Computed values

r2SCAN+rVV10 gives NH2 precursor or reactant on an unpassivated β-Ga2O3(010) surface (not dissociated, surface concentration 0.73E14 cm-2) (remark: the gap nearly closes, so it's sensitive to the cell and method; the surface is metastable, as it has a lower form) a shortest N-Ga bond length between adsorbate and surface of 1.98 Å and a largest N-H bond length change, adsorbed minus free molecule of -0.010 Å. r2SCAN+rVV10 gives aniline adsorbed on bare GaN(10-10) (not dissociated, surface concentration 1.01E14 cm-2) a shortest N-Ga bond length between adsorbate and surface of 2.10 Å, a shortest N-H···N hydrogen bond length, from the adsorbate's H to the acceptor of 2.03 Å, a largest C-N bond length change, adsorbed minus free molecule of 0.042 Å, a largest N-H bond length change, adsorbed minus free molecule of 0.033 Å and a maximum change in C–C bond length upon adsorption of 0.013 Å. r2SCAN+rVV10 predicts that NH3 adsorbate on a clean GaSb(110) substrate (not dissociated, surface concentration 0.63E14 cm-2) has a shortest N-Ga bond length between adsorbate and surface of 2.12 Å and a largest N-H bond length change, adsorbed minus free molecule of 0.008 Å. r2SCAN+rVV10 gives Ga(NMe2)3 adsorbed on amorphous InGaZnO4 with 6.9 OH per nm² (coverage 0.86 per nm², intact) (remark: one small patch, and a learned potential made the glass; the surface is metastable, as it has a lower form; a bond of the surface opens) a shortest N-Ga bond length between adsorbate and surface of 2.00 Å, a shortest Ga-O bond length between adsorbate and surface of 1.85 Å, a smallest H-acceptor separation among surface-donated O-H···N hydrogen bonds of 1.46 Å, a largest Ga-N bond length change, adsorbed minus free molecule of 0.185 Å and a largest C-N bond length change, adsorbed minus free molecule of 0.039 Å.